DFT results

wurtzite ZnO in P63mc, Mo on Zn's site, charge +2, 2 unpaired electrons, no free-carrier scattering, 1e20 defects/cm³ by r²SCAN + T-matrix and Boltzmann transport (remark: this method missed its lab check on dopants that give free carriers; the defect's scattering is probably a little low; leaves out scattering by the defect's spin or reorientation; the longest shear waves are probably too slow; rough, as an atom is too loosely held to be harmonic; its structure depends on the supercell's size) => mean inverse phonon lifetime at 0.5 THz from defect-induced force-constant changes alone 0.26 ns⁻¹, mean inverse phonon lifetime at 1 THz from defect-induced force-constant changes alone 13 ns⁻¹